1. KHSO4 (P1): r2SCAN+rVV10 magnetic moment 0.00 μB per atom
2. tetragonal DyBi₂O₄Cl (No. 123): r2SCAN+rVV10 (remark: 4f moments left out) magnetic moment 0.00 μB per atom
3. rhombohedral YNb₃N₄ (No. 166): DFT (r2SCAN) magnetic moment 0.00 μB per atom
4. Mn4O3(OH)3Br2 (R3m): DFT (PBE) magnetic moment 0.47 μB per atom
5. K3AuO2 (Pnnm): hybrid DFT (HSE06) magnetic moment 0.00 μB per atom
6. triclinic Al₃CrO₆ (No. 2): r2SCAN+U magnetic moment 0.00 μB per atom
7. Na8O(O2)(OH)4 (C2/m): r2SCAN+rVV10 magnetic moment 0.00 μB per atom
8. monoclinic ZnNiF₄ (No. 14): DFT (r2SCAN) magnetic moment 0.00 μB per atom
9. hexagonal ScMn₆GaSn₅ (No. 183): DFT (r2SCAN) magnetic moment 1.57 μB per atom
10. rhombohedral Li₂CdI₄ (No. 160): r2SCAN+rVV10 magnetic moment 0.00 μB per atom
11. tetragonal TiNb₄Si₃ (No. 140): DFT (PBE) magnetic moment 0.00 μB per atom
12. rhombohedral La₂Hf₂Ta₂N₅ (No. 166): DFT (r2SCAN) magnetic moment 0.00 μB per atom
13. trigonal Mn₄CuBi₄ (No. 164): r2SCAN+rVV10 magnetic moment 1.80 μB per atom
14. NaY(CO3)2 (R-3c): DFT (r2SCAN) magnetic moment 0.00 μB per atom
15. tetragonal CaRu₂SiAs (No. 107): r2SCAN+rVV10 magnetic moment 0.00 μB per atom
16. SrNb2O6 (P63/m): DFT (r2SCAN) magnetic moment 0.00 μB per atom